Simulation summary

compound	system	theory	remark	initial-state Al 2p core-level binding energy shift relative to the pristine crystal for an atom 2.8 Å from the defect center [eV]	initial-state Al 2p core-level binding energy shift relative to the pristine crystal, averaged over 2 atoms at 3.0 Å from the defect center (lower value of 2 inequivalent site types at that distance) [eV]	initial-state Al 2p core-level binding energy shift relative to the pristine crystal for an atom 3.0 Å from the defect center (higher value of 2 inequivalent site types at that distance) [eV]	initial-state Al 2p core-level binding energy shift relative to the pristine crystal, averaged over 2 atoms at 3.3 Å from the defect center (lower value of 2 inequivalent site types at that distance) [eV]	average initial-state Al 2p core-level shift (CLS, binding-energy scale) from pristine bulk for 2 atoms in the shell 3.3 Å from the defect center, higher in value of the shell's 2 environments [eV]	initial-state Al 2p core-level binding energy shift relative to the pristine crystal for an atom 4.7 Å from the defect center [eV]
wurtzite aluminium nitride	boron-sulfur pair (B_Al–S_N), in the q = -1 charge state	r2SCAN	such values missed their lab check, which had only other elements	-0.07	-0.30	-0.21	-1.04	-0.54	-0.61